DFT results

Crystal & Symmetry & System & Method & Remark & Result \\
\hline
In$_{2}$GaAl$_{3}$P$_{6}$ & C2 & neutral Al on the In site (site 1 of 2), 36-atom cell, chemical potentials of the pure elements & DFT-PBEsol & - & formation energy E$_{f}$ -0.76 eV \\
Cd$_{2}$SnS$_{2}$Se & P3m1 & Cl on the Se site, on 1 of 4 sublattice sites & r2SCAN+SOC & doubtful: it includes the strain energy of another functional's geometry & ΔE$_{sub}$ -0.21 eV \\